{"formula": "perovskite-type SrZrO₃", "case": "epitaxial (001) film, in-plane biaxial strain of +1%, orthorhombic Pnma, pseudocubic a ≤ b, monodomain, 0 K, strain held fixed", "xc": "DFT-PBEsol", "remark": "not checked against measurements", "lowest principal static permittivity": 38.0, "middle principal static permittivity": 39.1, "highest principal static permittivity": 46.7}
{"formula": "coherent, periodic (111) multilayer of perovskite-phase SrTiO₃ and SrZrO₃", "case": "2 and 2 cation planes in turn, stress-free, space group Pc, pseudocubic axes a ≤ b ≤ c, single domain at 0 K and fixed strain", "xc": "DFT (LDA)", "remark": "the same calculation in r2SCAN+rVV10 missed its lab check; omits the quantum motion that keeps real SrTiO3 non-polar", "lowest principal static permittivity": 68.1, "middle principal static permittivity": 95.1, "highest principal static permittivity": 120}
{"formula": "rutile TiO2 with 2 Al for Ti and 1 O vacancy in 24 formula units", "case": "lowest arrangement found, stress-free, space group Amm2, the ideal rutile cell's axes a ≤ b, single domain at 0 K and fixed strain", "xc": "r²SCAN+rVV10 with PBEsol's Born charges and ε∞", "remark": "this method missed its lab check; functionals disagree over twofold along one direction; functionals disagree on whether it's polar; the cell is polar, so this may be a frozen ferroelectric's response; undoped rutile TiO2 comes out much too soft", "lowest principal static permittivity": 115, "middle principal static permittivity": 142, "highest principal static permittivity": 399}
{"formula": "(110)-oriented TiO₂/GeO₂ superlattice in the rutile structure", "case": "3 and 1 cation planes in turn, stress-free, space group Pmmm, the ideal rutile cell's axes a ≤ b, single domain at 0 K and fixed strain", "xc": "DFT-PBEsol", "remark": "the same calculation in r2SCAN+rVV10 missed its lab check; undoped rutile TiO2 comes out much too soft", "lowest principal static permittivity": 56.6, "middle principal static permittivity": 128, "highest principal static permittivity": 760}
{"formula": "perovskite CaHfO3", "case": "(110) film at 0% biaxial strain, space group P-1, pseudocubic axes a ≤ b, single domain at 0 K and fixed strain", "xc": "r²SCAN+rVV10 with PBEsol's Born charges and ε∞", "remark": "not checked against measurements", "lowest principal static permittivity": 23.0, "middle principal static permittivity": 24.5, "highest principal static permittivity": 37.9}
{"formula": "perovskite BaTiO₃ supercell of 8 formula units with 2 Ba replaced by La and another 1 Ba removed", "case": "most stable configuration found, fully relaxed cell, monoclinic Cm, pseudocubic a ≤ b ≤ c, monodomain, constant strain, T = 0 K", "xc": "DFT (LDA)", "remark": "the same calculation in r2SCAN+rVV10 missed its lab check; a very soft mode makes the permittivity uncertain along one axis; functionals disagree over twofold along one direction; functionals disagree on how polar it is; the cell is polar, so this may be a frozen ferroelectric's response", "lowest principal static permittivity": 405, "middle principal static permittivity": 1240, "highest principal static permittivity": 1350}
{"formula": "a (110) superlattice of rock-salt MgO and BeO", "case": "2 and 1 cation planes in turn, stress-free, space group P21/m, pseudocubic axes a ≤ b, single domain at 0 K and fixed strain", "xc": "DFT (LDA)", "remark": "not checked against measurements; r2SCAN+rVV10 misses the rise in permittivity seen in real (Be,Mg)O films", "lowest principal static permittivity": 7.60, "middle principal static permittivity": 8.30, "highest principal static permittivity": 11.1}
{"formula": "La/Cl co-substituted rutile TiO₂ (2 Ti-site La and 2 O-site Cl per 8 f.u.)", "case": "configuration: lowest energy found, geometry: stress-free, space group: P1, axes: ideal rutile with a ≤ b, single domain, 0 K, fixed strain", "xc": "DFT (LDA)", "remark": "the same calculation in r2SCAN+rVV10 missed its lab check; the rutile cell is probably only metastable; the rutile cell is partly reconstructed; undoped rutile TiO2 comes out much too soft", "lowest principal static permittivity": 11.7, "middle principal static permittivity": 23.0, "highest principal static permittivity": 42.2}
{"formula": "rock-salt-structured MgO with Mg-site Be substitution (4 in 16 f.u.)", "case": "one quasi-random cell, (001) film at +2% biaxial strain, space group P1, pseudocubic axes a ≤ b, single domain at 0 K and fixed strain", "xc": "DFT (LDA)", "remark": "the same calculation in r2SCAN+rVV10 missed its lab check; r2SCAN+rVV10 misses the rise in permittivity seen in real (Be,Mg)O films", "lowest principal static permittivity": 8.52, "middle principal static permittivity": 10.2, "highest principal static permittivity": 12.0}
{"formula": "perovskite-type PbTiO₃", "case": "(001) film at 0% biaxial strain, space group Amm2, pseudocubic axes a ≤ b, single domain at 0 K and fixed strain", "xc": "DFT-PBEsol", "remark": "the same calculation in r2SCAN+rVV10 missed its lab check; functionals disagree over twofold along one direction; the cell is polar, so this may be a frozen ferroelectric's response", "lowest principal static permittivity": 34.6, "middle principal static permittivity": 331, "highest principal static permittivity": 500}
{"formula": "a (111) superlattice of perovskite SrTiO3 and BaZrO3", "case": "3 and 1 cation planes in turn, stress-free, space group P1, pseudocubic axes a ≤ b ≤ c, single domain at 0 K and fixed strain", "xc": "DFT (LDA)", "remark": "the same calculation in r2SCAN+rVV10 missed its lab check; functionals disagree on how polar it is; the cell is polar, so this may be a frozen ferroelectric's response; omits the quantum motion that keeps real SrTiO3 non-polar", "lowest principal static permittivity": 160, "middle principal static permittivity": 195, "highest principal static permittivity": 273}
{"formula": "rutile TiO2 with 5 Hf for Ti in 8 formula units", "case": "one quasi-random cell, stress-free, space group Imm2, the ideal rutile cell's axes a ≤ b, single domain at 0 K and fixed strain", "xc": "r²SCAN+rVV10 with PBEsol's Born charges and ε∞", "remark": "this method missed its lab check; the cell is polar, so this may be a frozen ferroelectric's response; undoped rutile TiO2 comes out much too soft", "lowest principal static permittivity": 29.1, "middle principal static permittivity": 49.2, "highest principal static permittivity": 49.2}
{"formula": "rutile-structured TiO₂ with Ti-site Zr substitution (1 in 8 f.u.)", "case": "pseudomorphic (101) film on IrO₂, single-domain P1̄ phase, ideal rutile frame, at 0 K and constant strain", "xc": "r²SCAN+rVV10 with PBEsol's Born charges and ε∞", "remark": "this method missed its lab check; for one orientation of the dopants; undoped rutile TiO2 comes out much too soft", "lowest principal static permittivity": 116, "middle principal static permittivity": 147, "highest principal static permittivity": 359}
{"formula": "perovskite-type SrTiO₃", "case": "(110) film at +3% biaxial strain, space group Cc, pseudocubic axes a ≤ b, single domain at 0 K and fixed strain", "xc": "DFT (LDA)", "remark": "the same calculation in r2SCAN+rVV10 missed its lab check; the cell is polar, so this may be a frozen ferroelectric's response; omits the quantum motion that keeps real SrTiO3 non-polar", "lowest principal static permittivity": 66.2, "middle principal static permittivity": 106, "highest principal static permittivity": 169}
{"formula": "TiO₂ in its rutile form", "case": "(110) film at +3% biaxial strain, space group Ima2, the ideal rutile cell's axes a ≤ b, single domain at 0 K and fixed strain", "xc": "DFT (LDA)", "remark": "the same calculation in r2SCAN+rVV10 missed its lab check; the cell is polar, so this may be a frozen ferroelectric's response; undoped rutile TiO2 comes out much too soft", "lowest principal static permittivity": 88.0, "middle principal static permittivity": 153, "highest principal static permittivity": 342}
{"formula": "Ruddlesden-Popper phase Ca₃Ti₂O₇", "case": "stress-free, space group Cmc21, the ideal Ruddlesden-Popper cell's axes a ≤ b, single domain at 0 K and fixed strain", "xc": "r²SCAN+rVV10 with PBEsol's Born charges and ε∞", "remark": "this method missed its lab check; the cell is polar, so this may be a frozen ferroelectric's response", "lowest principal static permittivity": 25.8, "middle principal static permittivity": 92.8, "highest principal static permittivity": 95.2}